First-principles data

Q: What does PBE+U give for Na<sub>3</sub>Gd<sub>3</sub>WSi<sub>4</sub> (P3m1)?
A: The largest local spin magnetic moment μ<sub>spin</sub> is 6.980 Bohr magnetons.

Q: What does GGA-PBEsol give for SrPbCuO<sub>3</sub> (Imm2) (at 10 GPa)?
A: The cell length a is 3.370 Å, the length of lattice vector b is 3.857 Å, the c-axis length is 12.41 Å, the volumetric mass density is 8.368 g/cm³, the average nearest-neighbor distance ⟨d<sub>NN</sub>⟩ is 2.089 Å and the d<sub>min</sub>(Sr–first shell) is 2.437 Å.

Task: estimate the SevenNet-0 (machine-learned potential) result for NaLaZr<sub>2</sub>O<sub>6</sub> (P4/mmm).
Answer: E<sub>form</sub> -3.12 eV/atom

Task: estimate the GGA-PBE result for ScInN2 (R-3m) (+1.5% uniaxial strain along [0001]).
Answer: cell length a 3.263 Å, c-axis length 32.26 Å, volumetric mass density 6.289 g/cm³, average nearest-neighbor distance ⟨d<sub>NN</sub>⟩ 2.300 Å, d<sub>min</sub>(In–first shell) 2.345 Å and distance from indium to the furthest atom in its first coordination sphere 2.350 Å

Q: What does GGA-PBE give for MnFe<sub>2</sub>Ni<sub>9</sub> (Cmmm) (biaxially strained by -1.5% in the (100) plane)?
A: The density of states within about 0.4 eV of the Fermi energy is 0.794 states/eV per atom, the near-E<sub>F</sub> spin polarization is -32.48 % and the largest local spin magnetic moment μ<sub>spin</sub> is 3.141 Bohr magnetons.

Q: What does SCAN give for Al<sub>3</sub>AsSb<sub>2</sub> (Cm)?
A: The hole effective mass (harmonic mean over directions) is 0.208 m₀.

Q: What does SevenNet-0 (machine-learned potential) give for In4N3F3 (C2) (remark: without LO-TO splitting)?
A: The ω<sub>max</sub>(Γ) is 589 1/cm.

Q: What does GGA-PBEsol give for HfZr<sub>2</sub>Se<sub>6</sub> (Immm)?
A: The V/N is 22.5 Å³ per atom.